Computed values

formula & symmetry & theory & result \\
\hline
MgNiP$_4$O$_{12}$ & C2/c & r²SCAN+U & electron density of states mass 28 m_e; effective density of conduction states at 300 K 3.8e+21 per cm³; distance to the next conduction band of its spin 0.15 eV; hole mass 5.2 m_e; hole density of states mass 12 m_e; effective density of valence states at 300 K 1e+21 per cm³ \\
La$_2$PtO$_4$ & I4/mmm & r²SCAN & nearest neighbours (Pt–O) 2.03 Å; nearest neighbours (La–O) 2.38 Å \\
corundum-type ytterbium sesquisulfide & - & r²SCAN & permittivity at 633 nm (ε1) 3.2; permittivity at 633 nm (ε2) 1.3 \\
BaSrCu & Pm & r²SCAN+rVV10 & resistivity times mean free path along worst axis 65.0 ×10⁻¹⁶ Ω m²; spin polarisation of current 20 % \\
Y$_8$Bi$_3$Te$_4$Se & R$\bar{3}$m & r²SCAN+rVV10 & mean Bader basin volume (Y) 17.2 Å³; mean Bader basin volume (Bi) 42.9 Å³; mean Bader basin volume (Te) 41.4 Å³; mean Bader basin volume (Se) 34.0 Å³ \\
BiGaV$_2$O$_8$ & P$\bar{3}$m1 & r²SCAN & electron density of states mass 6.2 m_e; effective density of conduction states at 300 K 3.8e+20 per cm³; distance to the next conduction band 0.00 eV; hole mass 1.9 m_e; hole density of states mass 4.7 m_e; effective density of valence states at 300 K 2.5e+20 per cm³ \\
NaCa$_2$GaCl$_6$ & R3 & r²SCAN+rVV10 shifted to the HSE06 gap & refractive index at 589 nm (across c) 1.79; refractive index at 589 nm (along c) 1.77 \\
LaY$_2$In$_2$ & Cmcm & r²SCAN & mean Bader basin volume (La) 27.1 Å³; mean Bader basin volume (Y) 22.8 Å³; mean Bader basin volume (In) 37.2 Å³ \\
CsTaCl$_2$F$_4$ & P4$_2$/mcm & r²SCAN & hole mass (in the ab plane) 5.6 m_e \\
C$_7$H$_6$Cl$_4$N$_2$O$_2$ & Cc & r²SCAN+rVV10 & electron density of states mass 6.4 m_e; effective density of conduction states at 300 K 4.1e+20 per cm³; distance to the next conduction band 0.00 eV; hole mass 10 m_e; hole density of states mass 9.1 m_e; effective density of valence states at 300 K 6.9e+20 per cm³ \\
Mg$_2$ZrIn$_3$ & Cmmm & r²SCAN & absorption of a small sphere in water (400 to 700 nm) 9.9 μm²/μm³; absorption of a small sphere in water (700 to 1350 nm) 3.4 μm²/μm³ \\
Zr$_2$Ni$_2$Au & P4/mbm & r²SCAN & shear modulus 66.6 GPa; Young's modulus 176 GPa; Poisson ratio 0.32; density 10.2 g/cm³; hydrostatic bulk modulus 161 GPa; universal anisotropy index 0.09 \\